Calculated properties

* gaseous Zn(acac), name: (acetylacetonato)zinc: G0W0@ωB97X-D3(BJ)//ωB97X-D3(BJ) (remark: not checked against measurements) binding energy of occupied level 7 counted down from the HOMO, degenerate levels counted once 13.7 eV, binding energy of occupied level 8 counted down from the HOMO, degenerate levels counted once 14.1 eV, binding energy of occupied level 9 counted down from the HOMO, degenerate levels counted once 14.5 eV, binding energy of occupied level 10 counted down from the HOMO, degenerate levels counted once 14.7 eV, binding energy of occupied level 11 counted down from the HOMO, degenerate levels counted once 15.1 eV, binding energy of occupied level 12 counted down from the HOMO, degenerate levels counted once 15.4 eV
* gaseous SiH2(nPr), name: dihydrido(propyl)silicon: G0W0@ωB97X-D3(BJ)//ωB97X-D3(BJ) (remark: not checked against measurements) binding energy of occupied level 7 counted down from the HOMO, degenerate levels counted once 12.5 eV, binding energy of occupied level 8 counted down from the HOMO, degenerate levels counted once 13.7 eV, binding energy of occupied level 9 counted down from the HOMO, degenerate levels counted once 14.0 eV, binding energy of occupied level 10 counted down from the HOMO, degenerate levels counted once 14.8 eV, binding energy of occupied level 11 counted down from the HOMO, degenerate levels counted once 16.1 eV, binding energy of occupied level 12 counted down from the HOMO, degenerate levels counted once 16.7 eV
* gaseous GeCl2(CO), name: carbonyldichlorogermanium: G0W0@ωB97X-D3(BJ)//ωB97X-D3(BJ) binding energy of occupied level 7 counted down from the HOMO, degenerate levels counted once 15.1 eV, binding energy of occupied level 8 counted down from the HOMO, degenerate levels counted once 17.3 eV, binding energy of occupied level 9 counted down from the HOMO, degenerate levels counted once 17.7 eV
* gaseous IrCp(cod), name: (1,5-cyclooctadiene)(cyclopentadienyl)iridium: G0W0@ωB97X-D3(BJ)//ωB97X-D3(BJ) (remark: not checked against measurements) binding energy of occupied level 7 counted down from the HOMO, degenerate levels counted once 10.0 eV, binding energy of occupied level 8 counted down from the HOMO, degenerate levels counted once 10.3 eV, binding energy of occupied level 9 counted down from the HOMO, degenerate levels counted once 11.0 eV, binding energy of occupied level 10 counted down from the HOMO, degenerate levels counted once 12.0 eV, binding energy of occupied level 11 counted down from the HOMO, degenerate levels counted once 12.3 eV, binding energy of occupied level 12 counted down from the HOMO, degenerate levels counted once 13.2 eV
* gaseous Si(NHMe), name: (methylamido)silicon: G0W0@ωB97X-D3(BJ)//ωB97X-D3(BJ) (remark: not checked against measurements) binding energy of occupied level 7 counted down from the HOMO, degenerate levels counted once 15.7 eV, binding energy of occupied level 8 counted down from the HOMO, degenerate levels counted once 17.5 eV, binding energy of occupied level 9 counted down from the HOMO, degenerate levels counted once 22.3 eV, binding energy of occupied level 10 counted down from the HOMO, degenerate levels counted once 27.7 eV
* gaseous ReO(OH), name: hydroxooxorhenium: G0W0@ωB97X-D3(BJ)//ωB97X-D3(BJ) (remark: not checked against measurements) binding energy of occupied level 7 counted down from the HOMO, degenerate levels counted once 14.2 eV, binding energy of occupied level 8 counted down from the HOMO, degenerate levels counted once 14.4 eV, binding energy of occupied level 9 counted down from the HOMO, degenerate levels counted once 14.7 eV, binding energy of occupied level 10 counted down from the HOMO, degenerate levels counted once 18.9 eV, binding energy of occupied level 11 counted down from the HOMO, degenerate levels counted once 28.8 eV, binding energy of occupied level 12 counted down from the HOMO, degenerate levels counted once 31.8 eV
* gaseous GeH2(py), name: dihydrido(pyridine)germanium: G0W0@ωB97X-D3(BJ)//ωB97X-D3(BJ) binding energy of occupied level 7 counted down from the HOMO, degenerate levels counted once 14.6 eV, binding energy of occupied level 8 counted down from the HOMO, degenerate levels counted once 15.8 eV, binding energy of occupied level 9 counted down from the HOMO, degenerate levels counted once 16.7 eV, binding energy of occupied level 10 counted down from the HOMO, degenerate levels counted once 16.8 eV, binding energy of occupied level 11 counted down from the HOMO, degenerate levels counted once 17.1 eV, binding energy of occupied level 12 counted down from the HOMO, degenerate levels counted once 18.8 eV
* gaseous RuClBr, name: bromochlororuthenium: G0W0@ωB97X-D3(BJ)//ωB97X-D3(BJ) (remark: not checked against measurements) binding energy of occupied level 7 counted down from the HOMO, degenerate levels counted once 12.0 eV, binding energy of occupied level 8 counted down from the HOMO, degenerate levels counted once 12.0 eV, binding energy of occupied level 9 counted down from the HOMO, degenerate levels counted once 12.8 eV, binding energy of occupied level 10 counted down from the HOMO, degenerate levels counted once 13.5 eV, binding energy of occupied level 11 counted down from the HOMO, degenerate levels counted once 13.8 eV, binding energy of occupied level 12 counted down from the HOMO, degenerate levels counted once 14.8 eV
* gaseous CrBr2, name: chromium dibromide: G0W0@ωB97X-D3(BJ)//ωB97X-D3(BJ) (remark: not checked against measurements) binding energy of occupied level 7 counted down from the HOMO, degenerate levels counted once 11.6 eV, binding energy of occupied level 8 counted down from the HOMO, degenerate levels counted once 11.7 eV, binding energy of occupied level 9 counted down from the HOMO, degenerate levels counted once 11.7 eV, binding energy of occupied level 10 counted down from the HOMO, degenerate levels counted once 11.8 eV, binding energy of occupied level 11 counted down from the HOMO, degenerate levels counted once 12.3 eV, binding energy of occupied level 12 counted down from the HOMO, degenerate levels counted once 12.5 eV
* gaseous IrO2(OH)2, name: dihydroxodioxoiridium: G0W0@ωB97X-D3(BJ)//ωB97X-D3(BJ) (remark: not checked against measurements) binding energy of occupied level 7 counted down from the HOMO, degenerate levels counted once 13.5 eV, binding energy of occupied level 8 counted down from the HOMO, degenerate levels counted once 13.9 eV, binding energy of occupied level 9 counted down from the HOMO, degenerate levels counted once 14.5 eV, binding energy of occupied level 10 counted down from the HOMO, degenerate levels counted once 15.3 eV, binding energy of occupied level 11 counted down from the HOMO, degenerate levels counted once 15.8 eV, binding energy of occupied level 12 counted down from the HOMO, degenerate levels counted once 16.3 eV
* gaseous W(OMe), name: methoxotungsten: G0W0@ωB97X-D3(BJ)//ωB97X-D3(BJ) (remark: not checked against measurements; a ground state's spin is unsure) binding energy of occupied level 7 counted down from the HOMO, degenerate levels counted once 15.8 eV, binding energy of occupied level 8 counted down from the HOMO, degenerate levels counted once 16.1 eV, binding energy of occupied level 9 counted down from the HOMO, degenerate levels counted once 16.5 eV, binding energy of occupied level 10 counted down from the HOMO, degenerate levels counted once 22.7 eV, binding energy of occupied level 11 counted down from the HOMO, degenerate levels counted once 30.9 eV
* gaseous PO2F, name: fluorodioxophosphorus: G0W0@ωB97X-D3(BJ)//ωB97X-D3(BJ) binding energy of occupied level 7 counted down from the HOMO, degenerate levels counted once 18.9 eV
* gaseous Mo(OMe)3, name: trimethoxomolybdenum: G0W0@ωB97X-D3(BJ)//ωB97X-D3(BJ) (remark: not checked against measurements) binding energy of occupied level 7 counted down from the HOMO, degenerate levels counted once 11.8 eV, binding energy of occupied level 8 counted down from the HOMO, degenerate levels counted once 15.0 eV, binding energy of occupied level 9 counted down from the HOMO, degenerate levels counted once 15.1 eV, binding energy of occupied level 10 counted down from the HOMO, degenerate levels counted once 15.4 eV, binding energy of occupied level 11 counted down from the HOMO, degenerate levels counted once 15.7 eV, binding energy of occupied level 12 counted down from the HOMO, degenerate levels counted once 21.9 eV
* gaseous ZrCl3, name: zirconium trichloride: G0W0@ωB97X-D3(BJ)//ωB97X-D3(BJ) (remark: not checked against measurements) binding energy of occupied level 7 counted down from the HOMO, degenerate levels counted once 38.1 eV, binding energy of occupied level 8 counted down from the HOMO, degenerate levels counted once 38.7 eV
* gaseous BiF2, name: bismuth difluoride: G0W0@ωB97X-D3(BJ)//ωB97X-D3(BJ) (remark: not checked against measurements) binding energy of occupied level 7 counted down from the HOMO, degenerate levels counted once 14.5 eV, binding energy of occupied level 8 counted down from the HOMO, degenerate levels counted once 15.0 eV, binding energy of occupied level 9 counted down from the HOMO, degenerate levels counted once 19.4 eV, binding energy of occupied level 10 counted down from the HOMO, degenerate levels counted once 20.2 eV, binding energy of occupied level 11 counted down from the HOMO, degenerate levels counted once 35.0 eV
* gaseous BCl(NMe2)2, name: chlorobis(dimethylamino)borane: G0W0@ωB97X-D3(BJ)//ωB97X-D3(BJ) binding energy of occupied level 7 counted down from the HOMO, degenerate levels counted once 13.5 eV, binding energy of occupied level 8 counted down from the HOMO, degenerate levels counted once 14.1 eV, binding energy of occupied level 9 counted down from the HOMO, degenerate levels counted once 14.3 eV, binding energy of occupied level 10 counted down from the HOMO, degenerate levels counted once 15.0 eV, binding energy of occupied level 11 counted down from the HOMO, degenerate levels counted once 15.6 eV, binding energy of occupied level 12 counted down from the HOMO, degenerate levels counted once 15.9 eV
* gaseous PH2(NHMe), name: (methylamino)phosphine: G0W0@ωB97X-D3(BJ)//ωB97X-D3(BJ) binding energy of occupied level 7 counted down from the HOMO, degenerate levels counted once 16.4 eV
* gaseous GaFCl, name: chlorofluorogallium: G0W0@ωB97X-D3(BJ)//ωB97X-D3(BJ) (remark: not checked against measurements) binding energy of occupied level 7 counted down from the HOMO, degenerate levels counted once 16.1 eV, binding energy of occupied level 8 counted down from the HOMO, degenerate levels counted once 16.7 eV, binding energy of occupied level 9 counted down from the HOMO, degenerate levels counted once 25.1 eV, binding energy of occupied level 10 counted down from the HOMO, degenerate levels counted once 25.4 eV, binding energy of occupied level 11 counted down from the HOMO, degenerate levels counted once 27.9 eV, binding energy of occupied level 12 counted down from the HOMO, degenerate levels counted once 28.0 eV
* gaseous Pt(cod), name: (1,5-cyclooctadiene)platinum: G0W0@ωB97X-D3(BJ)//ωB97X-D3(BJ) (remark: not checked against measurements) binding energy of occupied level 7 counted down from the HOMO, degenerate levels counted once 10.3 eV, binding energy of occupied level 8 counted down from the HOMO, degenerate levels counted once 11.2 eV, binding energy of occupied level 9 counted down from the HOMO, degenerate levels counted once 11.7 eV, binding energy of occupied level 10 counted down from the HOMO, degenerate levels counted once 12.1 eV, binding energy of occupied level 11 counted down from the HOMO, degenerate levels counted once 12.5 eV, binding energy of occupied level 12 counted down from the HOMO, degenerate levels counted once 13.0 eV
* gaseous SiF3(NH3), name: amminetrifluorosilicon: G0W0@ωB97X-D3(BJ)//ωB97X-D3(BJ) (remark: not checked against measurements) binding energy of occupied level 7 counted down from the HOMO, degenerate levels counted once 15.6 eV, binding energy of occupied level 8 counted down from the HOMO, degenerate levels counted once 16.3 eV, binding energy of occupied level 9 counted down from the HOMO, degenerate levels counted once 16.8 eV, binding energy of occupied level 10 counted down from the HOMO, degenerate levels counted once 17.1 eV, binding energy of occupied level 11 counted down from the HOMO, degenerate levels counted once 17.2 eV, binding energy of occupied level 12 counted down from the HOMO, degenerate levels counted once 18.7 eV
* gaseous Ni(CO)3(PH3), name: tricarbonyl(phosphine)nickel: G0W0@ωB97X-D3(BJ)//ωB97X-D3(BJ) (remark: not checked against measurements) binding energy of occupied level 7 counted down from the HOMO, degenerate levels counted once 15.8 eV, binding energy of occupied level 8 counted down from the HOMO, degenerate levels counted once 16.1 eV, binding energy of occupied level 9 counted down from the HOMO, degenerate levels counted once 18.8 eV, binding energy of occupied level 10 counted down from the HOMO, degenerate levels counted once 19.0 eV, binding energy of occupied level 11 counted down from the HOMO, degenerate levels counted once 21.6 eV, binding energy of occupied level 12 counted down from the HOMO, degenerate levels counted once 34.8 eV
* gaseous TiF(NMe2), name: (dimethylamido)fluorotitanium: G0W0@ωB97X-D3(BJ)//ωB97X-D3(BJ) (remark: not checked against measurements) binding energy of occupied level 7 counted down from the HOMO, degenerate levels counted once 13.6 eV, binding energy of occupied level 8 counted down from the HOMO, degenerate levels counted once 13.9 eV, binding energy of occupied level 9 counted down from the HOMO, degenerate levels counted once 14.2 eV, binding energy of occupied level 10 counted down from the HOMO, degenerate levels counted once 15.4 eV, binding energy of occupied level 11 counted down from the HOMO, degenerate levels counted once 15.8 eV, binding energy of occupied level 12 counted down from the HOMO, degenerate levels counted once 16.1 eV
* gaseous TaCl4(O2CH), name: tetrachloro(formato)tantalum: G0W0@ωB97X-D3(BJ)//ωB97X-D3(BJ) (remark: not checked against measurements) binding energy of occupied level 7 counted down from the HOMO, degenerate levels counted once 13.3 eV, binding energy of occupied level 8 counted down from the HOMO, degenerate levels counted once 13.4 eV, binding energy of occupied level 9 counted down from the HOMO, degenerate levels counted once 13.4 eV, binding energy of occupied level 10 counted down from the HOMO, degenerate levels counted once 14.0 eV, binding energy of occupied level 11 counted down from the HOMO, degenerate levels counted once 14.3 eV, binding energy of occupied level 12 counted down from the HOMO, degenerate levels counted once 14.4 eV
* gaseous GeH3(vinyl), name: vinylgermane: G0W0@ωB97X-D3(BJ)//ωB97X-D3(BJ) binding energy of occupied level 7 counted down from the HOMO, degenerate levels counted once 19.6 eV
* gaseous InCl(OEt), name: chloro(ethoxo)indium: G0W0@ωB97X-D3(BJ)//ωB97X-D3(BJ) (remark: not checked against measurements) binding energy of occupied level 7 counted down from the HOMO, degenerate levels counted once 12.5 eV, binding energy of occupied level 8 counted down from the HOMO, degenerate levels counted once 13.0 eV, binding energy of occupied level 9 counted down from the HOMO, degenerate levels counted once 13.5 eV, binding energy of occupied level 10 counted down from the HOMO, degenerate levels counted once 13.8 eV, binding energy of occupied level 11 counted down from the HOMO, degenerate levels counted once 14.7 eV, binding energy of occupied level 12 counted down from the HOMO, degenerate levels counted once 15.6 eV
* gaseous TaOI, name: iodooxotantalum: G0W0@ωB97X-D3(BJ)//ωB97X-D3(BJ) (remark: not checked against measurements; a ground state's spin is unsure) binding energy of occupied level 7 counted down from the HOMO, degenerate levels counted once 12.5 eV, binding energy of occupied level 8 counted down from the HOMO, degenerate levels counted once 12.7 eV, binding energy of occupied level 9 counted down from the HOMO, degenerate levels counted once 20.9 eV, binding energy of occupied level 10 counted down from the HOMO, degenerate levels counted once 27.6 eV
* gaseous NbF5(NCMe), name: (acetonitrile)pentafluoroniobium: G0W0@ωB97X-D3(BJ)//ωB97X-D3(BJ) (remark: not checked against measurements) binding energy of occupied level 7 counted down from the HOMO, degenerate levels counted once 16.4 eV, binding energy of occupied level 8 counted down from the HOMO, degenerate levels counted once 17.0 eV, binding energy of occupied level 9 counted down from the HOMO, degenerate levels counted once 17.5 eV, binding energy of occupied level 10 counted down from the HOMO, degenerate levels counted once 17.5 eV, binding energy of occupied level 11 counted down from the HOMO, degenerate levels counted once 19.0 eV, binding energy of occupied level 12 counted down from the HOMO, degenerate levels counted once 26.5 eV
* gaseous CuCl(C2H4), name: chloro(ethylene)copper: G0W0@ωB97X-D3(BJ)//ωB97X-D3(BJ) (remark: not checked against measurements) binding energy of occupied level 7 counted down from the HOMO, degenerate levels counted once 11.4 eV, binding energy of occupied level 8 counted down from the HOMO, degenerate levels counted once 13.3 eV, binding energy of occupied level 9 counted down from the HOMO, degenerate levels counted once 14.6 eV, binding energy of occupied level 10 counted down from the HOMO, degenerate levels counted once 16.5 eV, binding energy of occupied level 11 counted down from the HOMO, degenerate levels counted once 17.9 eV, binding energy of occupied level 12 counted down from the HOMO, degenerate levels counted once 21.2 eV
* gaseous Mo(CO)(PMe3), name: carbonyl(trimethylphosphine)molybdenum: G0W0@ωB97X-D3(BJ)//ωB97X-D3(BJ) (remark: not checked against measurements) binding energy of occupied level 7 counted down from the HOMO, degenerate levels counted once 9.9 eV, binding energy of occupied level 8 counted down from the HOMO, degenerate levels counted once 10.2 eV, binding energy of occupied level 9 counted down from the HOMO, degenerate levels counted once 11.9 eV, binding energy of occupied level 10 counted down from the HOMO, degenerate levels counted once 12.5 eV, binding energy of occupied level 11 counted down from the HOMO, degenerate levels counted once 13.8 eV, binding energy of occupied level 12 counted down from the HOMO, degenerate levels counted once 14.2 eV
* gaseous Zr(NEt2)2, name: bis(diethylamido)zirconium: G0W0@ωB97X-D3(BJ)//ωB97X-D3(BJ) (remark: not checked against measurements; a ground state's spin is unsure; spin-contaminated) binding energy of occupied level 7 counted down from the HOMO, degenerate levels counted once 12.2 eV, binding energy of occupied level 8 counted down from the HOMO, degenerate levels counted once 12.6 eV, binding energy of occupied level 9 counted down from the HOMO, degenerate levels counted once 13.1 eV, binding energy of occupied level 10 counted down from the HOMO, degenerate levels counted once 13.3 eV, binding energy of occupied level 11 counted down from the HOMO, degenerate levels counted once 13.7 eV, binding energy of occupied level 12 counted down from the HOMO, degenerate levels counted once 14.2 eV
* gaseous Ga(EtCp)Me, name: (ethylcyclopentadienyl)(methyl)gallium: G0W0@ωB97X-D3(BJ)//ωB97X-D3(BJ) (remark: not checked against measurements) binding energy of occupied level 7 counted down from the HOMO, degenerate levels counted once 12.1 eV, binding energy of occupied level 8 counted down from the HOMO, degenerate levels counted once 12.3 eV, binding energy of occupied level 9 counted down from the HOMO, degenerate levels counted once 12.9 eV, binding energy of occupied level 10 counted down from the HOMO, degenerate levels counted once 13.2 eV, binding energy of occupied level 11 counted down from the HOMO, degenerate levels counted once 13.9 eV, binding energy of occupied level 12 counted down from the HOMO, degenerate levels counted once 14.1 eV
* gaseous NbFCl4, name: tetrachlorofluoroniobium: G0W0@ωB97X-D3(BJ)//ωB97X-D3(BJ) (remark: not checked against measurements) binding energy of occupied level 7 counted down from the HOMO, degenerate levels counted once 15.8 eV, binding energy of occupied level 8 counted down from the HOMO, degenerate levels counted once 16.5 eV, binding energy of occupied level 9 counted down from the HOMO, degenerate levels counted once 25.3 eV, binding energy of occupied level 10 counted down from the HOMO, degenerate levels counted once 25.9 eV, binding energy of occupied level 11 counted down from the HOMO, degenerate levels counted once 35.8 eV